{"compound": "Pt-Sn compound PtSn4", "space_group": "Ccce, #68", "method": "r2SCAN", "spectral width of the hyperbolic region [eV]": 0.00, "C*ab": 1, "L* colour parameter": 85, "CIE a*": 0.00, "b* value": -1, "lowest plasma energy Ep over electric-field directions [eV]": 3.66}
{"compound": "Pt-Cu-Al compound PtCu4Al2", "space_group": "R-3m, #166", "method": "r2SCAN", "spectral width of the hyperbolic region [eV]": 0.00, "C*ab": 29, "L* colour parameter": 82, "CIE a*": 9, "b* value": 27, "lowest plasma energy Ep over electric-field directions [eV]": 7.07}
{"compound": "Mg4In4Sn", "space_group": "I4/mmm", "method": "r2SCAN", "spectral width of the hyperbolic region [eV]": 0.00, "C*ab": 3, "L* colour parameter": 95, "CIE a*": -1, "b* value": 3, "lowest plasma energy Ep over electric-field directions [eV]": 5.34}
{"compound": "NaPdSb", "space_group": "F-43m", "method": "r2SCAN", "spectral width of the hyperbolic region [eV]": 0.00, "C*ab": 46, "L* colour parameter": 87, "CIE a*": -2, "b* value": 46, "lowest plasma energy Ep over electric-field directions [eV]": 6.30}
{"compound": "MoRhB (molybdenum rhodium boride)", "space_group": "Pnma, #62", "method": "r2SCAN", "spectral width of the hyperbolic region [eV]": 0.00, "C*ab": 1, "L* colour parameter": 82, "CIE a*": 0.00, "b* value": 1, "lowest plasma energy Ep over electric-field directions [eV]": 2.88}
{"compound": "Mg-Pd-Zn compound MgPdZn", "space_group": "Pnma, #62", "method": "r2SCAN", "spectral width of the hyperbolic region [eV]": 0.00, "C*ab": 8, "L* colour parameter": 87, "CIE a*": -1, "b* value": 8, "lowest plasma energy Ep over electric-field directions [eV]": 4.72}
{"compound": "Mg-Cd-In compound MgCdIn", "space_group": "P4mm, #99", "method": "r2SCAN", "spectral width of the hyperbolic region [eV]": 0.00, "C*ab": 1, "L* colour parameter": 96, "CIE a*": 0.00, "b* value": 1, "lowest plasma energy Ep over electric-field directions [eV]": 7.10}
{"compound": "Nb22Cd5C22", "space_group": "I4/mmm", "method": "r2SCAN", "spectral width of the hyperbolic region [eV]": 0.00, "C*ab": 17, "L* colour parameter": 80, "CIE a*": 0.00, "b* value": 17, "lowest plasma energy Ep over electric-field directions [eV]": 2.37}
{"compound": "CaPd5", "space_group": "P6/mmm", "method": "r2SCAN", "spectral width of the hyperbolic region [eV]": 0.00, "C*ab": 5, "L* colour parameter": 83, "CIE a*": 0.00, "b* value": 5, "lowest plasma energy Ep over electric-field directions [eV]": 4.58}
{"compound": "K-Tl compound KTl3", "space_group": "P63/mmc, #194", "method": "r2SCAN", "spectral width of the hyperbolic region [eV]": 0.00, "C*ab": 4, "L* colour parameter": 83, "CIE a*": 0.00, "b* value": -4, "lowest plasma energy Ep over electric-field directions [eV]": 2.74}
{"compound": "Sr-Mg-Au compound SrMg2Au", "space_group": "Cmcm, #63", "method": "r2SCAN", "spectral width of the hyperbolic region [eV]": 0.00, "C*ab": 10, "L* colour parameter": 80, "CIE a*": 5, "b* value": -9, "lowest plasma energy Ep over electric-field directions [eV]": 3.70}
{"compound": "Na-Li-Hg compound NaLi3Hg2", "space_group": "P6/mmm, #191", "method": "r2SCAN", "spectral width of the hyperbolic region [eV]": 0.00, "C*ab": 15, "L* colour parameter": 88, "CIE a*": -1, "b* value": 15, "lowest plasma energy Ep over electric-field directions [eV]": 5.38}
{"compound": "Ti3CAs", "space_group": "Cmcm, #63", "method": "r2SCAN", "spectral width of the hyperbolic region [eV]": 0.00, "C*ab": 6, "L* colour parameter": 75, "CIE a*": 1, "b* value": 6, "lowest plasma energy Ep over electric-field directions [eV]": 2.37}
{"compound": "tetragonal Mo2B", "space_group": "I4/mcm, #140", "method": "r2SCAN", "spectral width of the hyperbolic region [eV]": 0.00, "C*ab": 3, "L* colour parameter": 80, "CIE a*": -2, "b* value": 2, "lowest plasma energy Ep over electric-field directions [eV]": 5.57}
{"compound": "PtTe (platinum telluride)", "space_group": "P63/mmc, #194", "method": "r2SCAN+rVV10", "spectral width of the hyperbolic region [eV]": 0.00, "C*ab": 14, "L* colour parameter": 87, "CIE a*": -8, "b* value": 12, "lowest plasma energy Ep over electric-field directions [eV]": 6.33}
{"compound": "In4Te5 (indium telluride)", "space_group": "P-3m1, #164", "method": "r2SCAN+rVV10", "spectral width of the hyperbolic region [eV]": 0.35, "C*ab": 7, "L* colour parameter": 72, "CIE a*": 0.00, "b* value": -7, "lowest plasma energy Ep over electric-field directions [eV]": 1.71}
{"compound": "Ca5Hf2Ta2N8 (calcium hafnium tantalum nitride)", "space_group": "P-3m1, #164", "method": "r2SCAN+rVV10", "spectral width of the hyperbolic region [eV]": 0.00, "C*ab": 17, "L* colour parameter": 48, "CIE a*": 5, "b* value": -16, "lowest plasma energy Ep over electric-field directions [eV]": 1.05}
{"compound": "Pt3Al5Si", "space_group": "P3m1", "method": "r2SCAN", "spectral width of the hyperbolic region [eV]": 0.00, "C*ab": 39, "L* colour parameter": 91, "CIE a*": -8, "b* value": 39, "lowest plasma energy Ep over electric-field directions [eV]": 5.29}
{"compound": "In2TiS2", "space_group": "P-3m1", "method": "r2SCAN+rVV10", "spectral width of the hyperbolic region [eV]": 0.37, "C*ab": 5, "L* colour parameter": 85, "CIE a*": -2, "b* value": 4, "lowest plasma energy Ep over electric-field directions [eV]": 3.91}
{"compound": "Pt-Ga-Al compound PtGaAl", "space_group": "P4/nmm, #129", "method": "r2SCAN", "spectral width of the hyperbolic region [eV]": 0.00, "C*ab": 27, "L* colour parameter": 91, "CIE a*": -5, "b* value": 27, "lowest plasma energy Ep over electric-field directions [eV]": 6.93}
{"compound": "Mg-Au-Al compound MgAuAl", "space_group": "Pnma, #62", "method": "r2SCAN", "spectral width of the hyperbolic region [eV]": 0.00, "C*ab": 4, "L* colour parameter": 83, "CIE a*": 4, "b* value": 2, "lowest plasma energy Ep over electric-field directions [eV]": 5.39}
{"compound": "SrAlGe (strontium aluminum germanide)", "space_group": "P-6m2, #187", "method": "r2SCAN", "spectral width of the hyperbolic region [eV]": 0.10, "C*ab": 8, "L* colour parameter": 69, "CIE a*": -8, "b* value": -1, "lowest plasma energy Ep over electric-field directions [eV]": 3.39}
{"compound": "YZrSb (yttrium zirconium antimonide)", "space_group": "I4/mmm, #139", "method": "r2SCAN+rVV10", "spectral width of the hyperbolic region [eV]": 0.00, "C*ab": 1, "L* colour parameter": 71, "CIE a*": 1, "b* value": 1, "lowest plasma energy Ep over electric-field directions [eV]": 2.52}
{"compound": "Y-Ni-Zn compound Y4Ni2Zn3", "space_group": "P2/m, #10", "method": "r2SCAN", "spectral width of the hyperbolic region [eV]": 0.00, "C*ab": 3, "L* colour parameter": 78, "CIE a*": 1, "b* value": 3, "lowest plasma energy Ep over electric-field directions [eV]": 2.82}